Simulation summary

[LDA] Mo2S2TeSe [Imm2] (remark: doubtful: it includes the strain energy of another functional's geometry): ΔHf = -0.68 eV/atom
[PBEsol] Zr-V-Mo-Ir compound Zr₂VMo₂Ir [Cmcm, no. 63]: ΔHf = -0.39 eV/atom
[HSE06] EuCuGa3 [I4mm] (remark: not the ground state; doubtful: it includes the strain energy of another functional's geometry): ΔHf = -0.42 eV/atom
[optB88-vdW] Pt5PdCu4 [P4/mmm] (remark: doubtful: it includes the strain energy of another functional's geometry): ΔHf = -0.09 eV/atom
[PET-OMat-S (machine-learned potential)] Cd3Zn2Se3S2 [Cm]: ΔHf = -0.66 eV/atom
[r2SCAN+rVV10] lanthanum cobalt palladium phosphide LaCoPdP₂ [P4/nmm, no. 129]: ΔHf = -1.10 eV/atom
[rev-vdW-DF2] TiSn₃S₇Se [Pm, no. 6]: ΔHf = -0.68 eV/atom
[mBEEF] IrCoCu2Al6 [P3m1]: ΔHf = -0.55 eV/atom